Within PBE, L12 PdAu3 is found to have an energy of mixing from Au and Pd in the Fm-3m structure of -72.57 meV/atom.